Calculated properties

## orthorhombic TiMo3Te8 [Pmm2], neutral F at an interstitial site (F_i), 24-atom host supercell
LDA results
density of states within about 0.4 eV of the Fermi energy: 0.349 states/eV per atom

## triclinic Ba8SrPt4 [P-1]
PBEsol results
density of states within about 0.4 eV of the Fermi energy: 0.662 states/eV per atom

## La2RhPdGe4 [Pm]
r²SCAN results
density of states within about 0.4 eV of the Fermi energy: 0.449 states/eV per atom

## SrMgZn2Ga2 [C2/m]
PBEsol results
density of states within about 0.4 eV of the Fermi energy: 0.398 states/eV per atom

## La2Au3Al4Ge [P-4m2], neutral Ge interstitial, 30-atom cell
PBEsol results
density of states within about 0.4 eV of the Fermi energy: 0.317 states/eV per atom

## orthorhombic FeAg3F7 [Cmmm], neutral missing F atom (V_F) (4-fold site), 33-atom host supercell
r2SCAN+rVV10 results
remark: not the ground state; doubtful: the average over energy may be far from the value at the Fermi level itself, and can even change the other way
density of states within about 0.4 eV of the Fermi energy: 0.318 states/eV per atom
spin polarization ratio near the Fermi energy: 40.09 %

## orthorhombic Nb5Ir7 [Pmm2], neutral missing Nb atom (V_Nb) (site 1 of 3), 24-atom host supercell
PBEsol results
density of states within about 0.4 eV of the Fermi energy: 0.780 states/eV per atom

## tetragonal CrCo5As [P4/mmm], neutral Co-on-Cr antisite defect (Co_Cr), 28-atom host supercell
MS-PBEl results
remark: doubtful
density of states within about 0.4 eV of the Fermi energy: 0.825 states/eV per atom
spin polarization ratio near the Fermi energy: -60.17 %
net spin magnetic moment per cell: 14.65 μB
highest spin magnetic moment among all atomic sites: 2.105 μB

## Nb2Ni2GeSi [P4mm], Mo substituting for Nb (next to 4 Ge, 4 Nb, 4 Ni and 1 Si), 1 in 8
optB88-vdW results
density of states within about 0.4 eV of the Fermi energy: 0.699 states/eV per atom

## trigonal SrFeCr2O8 [P-3m1], neutral H at an interstitial site (H_i), 36-atom host supercell
r²SCAN results
density of states within about 0.4 eV of the Fermi energy: 0.259 states/eV per atom
spin polarization ratio near the Fermi energy: -77.76 %
net spin magnetic moment per cell: 13 μB
highest spin magnetic moment among all atomic sites: 3.782 μB

## monoclinic Y4CNSe2 [P2/m]
r2SCAN+SOC results
density of states within about 0.4 eV of the Fermi energy: 0.247 states/eV per atom

## La3IrIn3Sn2 [P-62m]
vdW-DF results
density of states within about 0.4 eV of the Fermi energy: 0.441 states/eV per atom

## hexagonal CaPd2Ga3 [P6/mmm], substitutional Al impurity at the Ga site (Al_Ga), sublattice concentration 1/18
r²SCAN results
density of states within about 0.4 eV of the Fermi energy: 0.408 states/eV per atom

## tetragonal Au9Ag2Sn [P4/mmm], neutral C at an interstitial site (C_i), 24-atom host supercell
HSE03 results
density of states within about 0.4 eV of the Fermi energy: 0.270 states/eV per atom

## ZrTiTe4 [P2/m], Sn substituting for Ti, 1 in 4
MS1 results
density of states within about 0.4 eV of the Fermi energy: 0.349 states/eV per atom

## YFe2GeP [I4mm]
HSEsol results
density of states within about 0.4 eV of the Fermi energy: 0.324 states/eV per atom

## Ti7C2N5 [C2/m]
r²SCAN results
density of states within about 0.4 eV of the Fermi energy: 0.369 states/eV per atom

## tetragonal ordered Ta0.75Nb0.25Mo [P4/mmm]
r²SCAN results
density of states within about 0.4 eV of the Fermi energy: 0.709 states/eV per atom

## tetragonal Y3Al2 [P4/mbm]
r2SCAN+SOC results
density of states within about 0.4 eV of the Fermi energy: 1.044 states/eV per atom

## InGaSb2 [C222]
WC results
density of states within about 0.4 eV of the Fermi energy: 0.427 states/eV per atom

## Y3NbRu4 [P4/mmm], Co substituting for Ru (8-fold site), 1 in 16
HSE06 results
density of states within about 0.4 eV of the Fermi energy: 0.321 states/eV per atom

## hexagonal Hf5In3 [P6_3/mcm], substitutional Zr impurity at the Hf site (Zr_Hf) (8-fold site), sublattice concentration 1/20
r2SCAN+SOC results
density of states within about 0.4 eV of the Fermi energy: 0.769 states/eV per atom

## monoclinic Y6AsN2S2 [C2/m]
MS-B86bl results
density of states within about 0.4 eV of the Fermi energy: 0.366 states/eV per atom

## SrCa2Pd2 [P4/mbm], neutral Ca vacancy, 30-atom cell
PBEsol results
density of states within about 0.4 eV of the Fermi energy: 0.466 states/eV per atom

## MoNiAu2 [P4mm], Cu substituting for Au (next to 8 Au and 4 Mo), 1 in 16
HSE06 results
remark: doubtful: the cells may differ in a second way, such as a distortion that only some of them made, so their differences needn't come from the stated change
density of states within about 0.4 eV of the Fermi energy: 0.446 states/eV per atom

## monoclinic Ta4Nb3VC8 [P2/m], neutral O at an interstitial site (O_i), 32-atom host supercell
HISS results
density of states within about 0.4 eV of the Fermi energy: 0.255 states/eV per atom

## TiCoGe [P31m]
LDA results
density of states within about 0.4 eV of the Fermi energy: 0.865 states/eV per atom
highest spin magnetic moment among all atomic sites: 0.002 μB
spin polarization ratio near the Fermi energy: 0.72 %

## hexagonal UCo4B [P6/mmm]
r²SCAN results
remark: doubtful
density of states within about 0.4 eV of the Fermi energy: 0.889 states/eV per atom
spin polarization ratio near the Fermi energy: -53.09 %
highest spin magnetic moment among all atomic sites: 2.362 μB

## tetragonal Ca2Ni3CuGa4 [P-4m2], neutral Cu-on-Ni antisite defect (Cu_Ni) (5-fold site), 30-atom host supercell
LDA results
density of states within about 0.4 eV of the Fermi energy: 0.552 states/eV per atom

## Sc2FeS4 [I41/amd], Cd substituting for Fe, 1 in 4
PBEsol results
density of states within about 0.4 eV of the Fermi energy: 0.394 states/eV per atom
spin polarization ratio near the Fermi energy: -95.01 %
net spin magnetic moment per cell: 12.03 μB
highest spin magnetic moment among all atomic sites: 3.187 μB

## triclinic Au5Ag4Zn4 [P-1]
LDA results
remark: doubtful
density of states within about 0.4 eV of the Fermi energy: 0.304 states/eV per atom

## trigonal Sc3Ru2Pt [P-3m1], substitutional Ag impurity at the Pt site (Ag_Pt), sublattice concentration 1/6
HSE06 results
density of states within about 0.4 eV of the Fermi energy: 0.318 states/eV per atom